First-principles data

## gaseous InH2I, name: dihydridoiodoindium
binary-encounter-Bethe (BEB) theory on G0W0 levels//ωB97X-D3(BJ) results
remark: not checked against measurements
total ionization cross section at an incident electron energy of 70 eV: 10.8 Å²
total ionization cross section at an incident electron energy of 100 eV: 10.0 Å²
total ionization cross section at an incident electron energy of 200 eV: 7.68 Å²
total ionization cross section at an incident electron energy of 500 eV: 4.47 Å²
total ionization cross section at an incident electron energy of 1000 eV: 2.72 Å²